Crystal  Case  Functional  Solute-to-nearest-Ru distance for the Cr solute [Å]  Bader charge on the Cr solute atom [e]  Hirshfeld magnetic moment of the Cr solute [μ_B]  V_Voronoi of the Cr solute [Å³]
Cr at the hcp Ru Σ13 (31-40)[0001] symmetric tilt boundary  most stable site, one solute atom per 0.83 nm²  r²SCAN  2.33  0.80  0.91  13.3